DFT results

[r²SCAN+rVV10 with HSE06 band edges] fcc Cu (100)/rhombohedral Ba2NF (10-14) interface (remark: this method failed a lab check: a barrier's change between two metals on one substrate): n-type SBH = 0.809 eV, p-type SBH = 1.03 eV
[r²SCAN+rVV10 with HSE06 band edges] monolayer WSSe (Se side down) on Ni(111) (remark: this method failed a lab check: a barrier's change between two contacts, against spectra): n-type SBH = 0.905 eV, p-type SBH = 1.03 eV
[r²SCAN+rVV10 with HSE06 band edges] bcc Nb (110)/triclinic Ca2V2O7 (001) interface (remark: this method failed a lab check: a barrier's change between two metals on one substrate): n-type SBH = 0.647 eV, p-type SBH = 3.86 eV
[r²SCAN with HSE06 band edges] Lu3Si5 on Si(111): n-type SBH = 0.149 eV, p-type SBH = 0.970 eV
[r²SCAN+rVV10 with HSE06 band edges] tetragonal Mo5Si3 (101)/orthorhombic BiVO4 (010) interface (remark: this method failed a lab check: a barrier's change between two metals on one substrate): n-type SBH = 0.380 eV, p-type SBH = 3.17 eV
[r²SCAN+rVV10 with HSE06 band edges] cubic LaMg2 (100)/rock-salt MgO (100) interface (remark: this method failed a lab check: a barrier's change between two metals on one substrate): n-type SBH = 2.31 eV, p-type SBH = 4.39 eV
[r²SCAN+rVV10 with HSE06 band edges] cubic TiN (100)/tetragonal SrTiN2 (001) interface (remark: this method failed a lab check: a barrier's change between two metals on one substrate): n-type SBH = 0.239 eV, p-type SBH = 1.68 eV
[r²SCAN+rVV10 with HSE06 band edges] Ag(111) on MgWO4(010) (wolframite structure): n-type SBH = 1.05 eV
[r²SCAN+rVV10 with HSE06 band edges] Ga(010) on YVO4(110) (zircon structure): n-type SBH = 0.351 eV
[r²SCAN+rVV10 with HSE06 band edges] Fm-3m Ag(110) on R-3m CuInO2(01-12) (remark: this method failed a lab check: a barrier's change between two metals on one substrate): n-type SBH = 0.401 eV, p-type SBH = 1.29 eV
[r²SCAN+rVV10 with HSE06 band edges] In (101) on top of YF3 (111): n-type SBH = 3.79 eV
[r²SCAN+rVV10 with HSE06 band edges] Ir(111) on CaTiO3(001) (orthorhombic perovskite structure): n-type SBH = 0.620 eV
[r²SCAN+rVV10 with HSE06 band edges] Cmcm TiSi2(010) on P-421m BaSe3(001) (remark: this method failed a lab check: a barrier's change between two metals on one substrate): n-type SBH = 0.303 eV, p-type SBH = 1.55 eV
[r²SCAN+rVV10 with HSE06 band edges] orthorhombic CaAg (010)/rhombohedral AlF3 (0001) interface (remark: this method failed a lab check: a barrier's change between two metals on one substrate): n-type SBH = 2.61 eV, p-type SBH = 8.14 eV
[r²SCAN+rVV10 with HSE06 band edges] δ-NbN (100)/monoclinic NdCuS2 (110) interface (remark: this method failed a lab check: a barrier's change between two metals on one substrate; 4f levels left out): n-type SBH = 0.167 eV, p-type SBH = 1.90 eV
[r²SCAN+rVV10 with HSE06 band edges] Cr (110)/1L SnS (remark: the sheet didn't stay whole; this method failed a lab check: a barrier's change between two contacts, against spectra): n-type SBH = 0.851 eV, p-type SBH = 1.29 eV
[r²SCAN+rVV10 with HSE06 band edges] FeB-type ZrGe (110)/cubic Si (100) interface (remark: this method failed a lab check: a barrier's change between two metals on one substrate): n-type SBH = 0.516 eV, p-type SBH = 0.600 eV
[r²SCAN+rVV10 with HSE06 band edges] hexagonal Ti5Si3 (10-10)/monoclinic MgWO4 (110) interface (remark: this method failed a lab check: a barrier's change between two metals on one substrate): n-type SBH = 0.294 eV, p-type SBH = 4.52 eV
[r²SCAN+rVV10 with HSE06 band edges] perovskite Ti3AlC (100)/orthorhombic YF3 (010) interface (remark: this method failed a lab check: a barrier's change between two metals on one substrate): n-type SBH = 2.68 eV, p-type SBH = 7.63 eV
[r²SCAN with HSE06 band edges] Yb3Si5 on InGaAs2(001) (remark: this method failed a lab check: a barrier's change between two contacts on one III–V crystal; this method failed a lab check: a barrier's change between two nitrides or other such compounds on Si or Ge): n-type SBH = -0.0976 eV, p-type SBH = 0.616 eV
[r²SCAN with HSE06 band edges] ErSb on AlSb(110) (remark: this method failed a lab check: a barrier's change between two contacts on one III–V crystal; this method failed a lab check: a barrier's change between two nitrides or other such compounds on Si or Ge; 4f levels left out): n-type SBH = 1.07 eV, p-type SBH = 0.503 eV
[r²SCAN+rVV10 with HSE06 band edges] fcc Ag (111)/orthorhombic MgGeN2 (010) interface (remark: this method failed a lab check: a barrier's change between two metals on one substrate): n-type SBH = 2.06 eV, p-type SBH = 2.10 eV
[r²SCAN+rVV10 with HSE06 band edges] fcc Ag (110)/tetragonal InGaP2 (100) [zincblende (110)] interface (remark: this method failed a lab check: a barrier's change between two metals on one substrate): n-type SBH = 1.10 eV, p-type SBH = 0.681 eV
[r²SCAN+rVV10 with HSE06 band edges] Ti (0001)/1L WSi2N4 (remark: this method failed a lab check: a barrier's change between two contacts, against spectra): n-type SBH = 0.777 eV, p-type SBH = 1.92 eV